PdPt4Y (space group P-6m2) | r2SCAN | DOS(E_F) 0.67 per eV per atom
Cu4Pd2Pt (space group Immm) | r2SCAN | EFG tensor eigenvalue V_zz for Pd 2.11 ×10²¹ V/m² | electric field gradient asymmetry η at the palladium nucleus 0.56 | magnitude of the Pd quadrupole coupling constant 33.7 MHz | highest NQR transition frequency for Pd 9.59 MHz
BaGe6Rh3 (space group Cmcm) | r2SCAN | number of 5p electrons per barium atom in filled states 5.9 | mean energy of the filled barium 5p states measured from the Fermi level -13.65 eV | number of 4d electrons per rhodium atom in filled states 8.4 | mean energy of the filled rhodium 4d states measured from the Fermi level -3.34 eV | number of 4s electrons per germanium atom in filled states 1.5 | mean energy of the filled germanium 4s states measured from the Fermi level -8.65 eV
C2FSc3 (space group Immm) | r2SCAN | C_abs/V of a small sphere in water (400–700 nm) 13 μm²/μm³ | C_abs/V of a small sphere in water (700–1350 nm) 5.0 μm²/μm³